First-principles data

When the etch step (*O)3Si(OH) + COF2(g) → (*O)3SiF + COF(OH)(g) (COF2 replacing OH) on amorphous SiO2 surface with 4.1 OH nm⁻² (at one SiO₄ unit with initial-state Si–O distances of 1.59, 1.61, 1.64 and 1.65 Å, lateral cell area 1.45 nm²) is calculated with RPBE//r2SCAN+rVV10 (remark: r2SCAN+rVV10 missed its lab check on barriers; one patch of a glass that a learned potential made; one site of one small amorphous model; the surface is metastable, as it has a lower form), the activation barrier (from the adsorbed state) is 1.71 eV, the transition-state energy (relative to the separated reactants) is 1.67 eV and the reverse barrier (from the adsorbed products) is 2.39 eV.
When the reaction SiH2Cl2(g) → SiH2Cl* + Cl* (dissociative adsorption) at the two atoms of one dimer (bare Si and bare Si) on Cl/Si(001)-(2×1), Cl-covered everywhere but the reaction site (2.36 nm² supercell) is calculated with r2SCAN+rVV10 (remark: this method missed its lab check on barriers), the activation barrier (from the adsorbed state) is 0.14 eV, the transition-state energy (relative to the separated reactants) is -0.51 eV, the reverse barrier is 1.77 eV and the overall barrier (largest rise from any state to a later one) is 0.14 eV.